formula  space group  theory  net magnetic moment [μB/atom]
hexagonal cesium yttrium selenide CsYSe2  P6_3/mmc, no. 194  r2SCAN  0.00